Computed values

PBEsol ΔSCF on r²SCAN geometries predicts that a pair made of Sr incorporated on the Zr sublattice and a vacant O site in monoclinic ZrO2 (charge 0, on the O site with 3 Zr at 2.05 to 2.16 Å, atom: Sr with 7 O at 2.28 to 3.07 Å, part of the defect) (remark: such values missed their lab check, which had only other elements) has a core-level Sr 3d binding-energy shift (relative to Sr on Zr's site at charge -2) of 1.32 eV.
PBEsol ΔSCF on r²SCAN geometries predicts that Ta incorporated on the Ti sublattice in tetragonal SrTiO3 in I4/mcm, no. 140 (charge +1, atom: Sr with 12 O at 2.65 to 2.89 Å, 3.4 Å from the defect) (remark: such values missed their lab check, which had only other elements) has a core-level Sr 3d binding-energy shift (relative to the perfect crystal) of 0.05 eV.